DFT results

PET-MAD-S 1.6+D3(BJ) (machine-learned potential) predicts that AlBNP (P-6m2, #187) has an elastic constant C44 of 6.60 GPa.